Computed values

We ran r2SCAN+rVV10 on Y3Sc2Sb3 [P63/mcm] and found that its field gradient Vzz (Y) is -3.20 ×10²¹ V/m², its field gradient's asymmetry (Y) is 0.61, its field gradient Vzz (Sc) is -0.08 ×10²¹ V/m², its field gradient's asymmetry (Sc) is 0.00, its quadrupole coupling size (Sc) is 0.413 MHz and its highest NQR line (Sc) is 0.088 MHz.